First-principles data

PBEsol+DMFT gives tetragonal Mn4RhCo3 (I4/mmm) a largest lasting moment of a d shell in the paramagnet of 3.414 μB and a largest instantaneous moment of a d shell of 3.607 μB.
PBEsol+DMFT gives trigonal Ta3Mn7FeAl (P3m1) a largest lasting moment of a d shell in the paramagnet of 0.810 μB and a largest instantaneous moment of a d shell of 2.156 μB.
PBEsol+DMFT predicts that a (11-20) thin film of NiAuIn2 (about 8 Å thick, with Al for the outermost In) has a largest lasting moment of a d shell in the paramagnet of 0.059 μB, a largest instantaneous moment of a d shell of 0.942 μB and a mass enhancement of the quasiparticles of 1.138.
PBEsol+DMFT predicts that Pt substituting for Ni in Ni3In (P63/mmc) (1 in 18) has a largest lasting moment of a d shell in the paramagnet of 0.202 μB and a largest instantaneous moment of a d shell of 1.010 μB.
PBEsol+DMFT gives rhombohedral Mn3SiGe (R-3m) a largest lasting moment of a d shell in the paramagnet of 1.994 μB and a largest instantaneous moment of a d shell of 2.681 μB.
PBEsol+DMFT gives a Mg_Mn center in cubic TiMn2 (Fd-3m) (1 in 16) a largest lasting moment of a d shell in the paramagnet of 1.016 μB and a largest instantaneous moment of a d shell of 2.333 μB.
PBEsol+DMFT gives monoclinic Ru6CuIr2Co6 (Cm) (remark: not the ground state) a largest lasting moment of a d shell in the paramagnet of 0.532 μB, a largest instantaneous moment of a d shell of 1.580 μB and a mass enhancement of the quasiparticles of 1.571.
PBEsol+DMFT gives tetragonal FePd6In (P4/mmm) a largest lasting moment of a d shell in the paramagnet of 2.989 μB and a largest instantaneous moment of a d shell of 3.104 μB.
PBEsol+DMFT gives cubic ScRhNi4 (F-43m) a largest lasting moment of a d shell in the paramagnet of 0.231 μB and a largest instantaneous moment of a d shell of 1.203 μB.
PBEsol+DMFT predicts that TaFe2Sn (Fm-3m) (remark: not the ground state) has a largest lasting moment of a d shell in the paramagnet of 0.824 μB and a largest instantaneous moment of a d shell of 1.849 μB.
PBEsol+DMFT gives a Li_Ag center (site 2 of 2) in trigonal Co2AgCu2 (P3m1) (16.7% Li) a largest lasting moment of a d shell in the paramagnet of 1.093 μB and a largest instantaneous moment of a d shell of 1.685 μB.
PBEsol+DMFT gives Ni3Au (I4/mmm) a largest lasting moment of a d shell in the paramagnet of 0.381 μB and a largest instantaneous moment of a d shell of 1.027 μB.